| Formula | Space group | System | Functional | Result |
|---|---|---|---|---|
| W4SiC2P | P-6m2 | - | DFT-PBEsol | average DOS within approximately ±0.2 eV of the Fermi level 0.543 states/eV per atom; arithmetic mean of the Voigt and Reuss shear moduli 87.71 GPa; E_Hill 236.0 GPa; single-crystal elastic constant C11 349.4 GPa; single-crystal elastic constant C12 138.1 GPa; single-crystal elastic constant C13 251.2 GPa |
| LaYPd2 | P4/mmm | - | DFT (LDA) | average DOS within approximately ±0.2 eV of the Fermi level 0.851 states/eV per atom; mean magnitude of the group velocity on the Fermi surface 4.502 10⁵ m/s |
| Hf2GaSb3 | P-4m2 | under 3 GPa | DFT-PBEsol | average DOS within approximately ±0.2 eV of the Fermi level 0.355 states/eV per atom |
| Ta2Ti3CN4 | P-6m2 | - | hybrid DFT (HSE06) | average DOS within approximately ±0.2 eV of the Fermi level 0.162 states/eV per atom; degree of spin polarisation around E_F -25.22 %; maximum spin magnetic moment on a single atom 0.663 μB |
| fluorite-type CoSi2 | Fm-3m | [110]–[001] shear strain: +2.25% | AM05 | average DOS within approximately ±0.2 eV of the Fermi level 0.346 states/eV per atom; mean magnitude of the group velocity on the Fermi surface 7.375 10⁵ m/s |
| Hf2MnIr | Fm-3m | - | DFT-PBEsol | average DOS within approximately ±0.2 eV of the Fermi level 0.277 states/eV per atom; arithmetic mean of the Voigt and Reuss shear moduli 93.19 GPa; E_Hill 243.5 GPa; single-crystal elastic constant C11 373.6 GPa; single-crystal elastic constant C12 127.6 GPa; single-crystal elastic constant C44 77.31 GPa |
| Ga2NAs | P3m1 | +0.5% isotropic strain within the (0001) plane | HISS | average DOS within approximately ±0.2 eV of the Fermi level 0.066 states/eV per atom; strain energy 0.603 meV per atom; mean in-plane normal stress in the tension-positive convention 1.198 GPa |
| TaTiNb4Si4 | P4/m | -0.5% isotropic strain within the (001) plane | rVV10 | average DOS within approximately ±0.2 eV of the Fermi level 0.547 states/eV per atom |
| NiAl | Imma | - | HISS | average DOS within approximately ±0.2 eV of the Fermi level 0.149 states/eV per atom |
| YV2Ga2 | I4/mmm | - | GAM | average DOS within approximately ±0.2 eV of the Fermi level 0.858 states/eV per atom |
| NbMoRu | P4/nmm | - | DFT (r2SCAN) | average DOS within approximately ±0.2 eV of the Fermi level 0.680 states/eV per atom; direction-averaged Drude plasma frequency 4.688 eV; in-plane Drude plasma frequency 4.873 eV; free-carrier plasma energy in the c direction 4.293 eV; directionally averaged resistivity–mean free path product 10.97 10⁻¹⁶ Ω m²; basal-plane ρλ 9.872 10⁻¹⁶ Ω m² |
| LaZnAsN | R3m | - | SOGGA | average DOS within approximately ±0.2 eV of the Fermi level 0.842 states/eV per atom; mean magnitude of the group velocity on the Fermi surface 2.646 10⁵ m/s |
| In4PN2Sb | Pm | - | DFT (r2SCAN) | average DOS within approximately ±0.2 eV of the Fermi level 0.140 states/eV per atom |
| Cd2ScPd2 | C2/m | - | r2SCAN+SOC | average DOS within approximately ±0.2 eV of the Fermi level 0.446 states/eV per atom |
| MoCu6Zn | P4/mmm | - | r2SCAN-L | average DOS within approximately ±0.2 eV of the Fermi level 0.725 states/eV per atom |
| NbIr3Si4 | R3 | - | DFT (LDA) | average DOS within approximately ±0.2 eV of the Fermi level 0.434 states/eV per atom |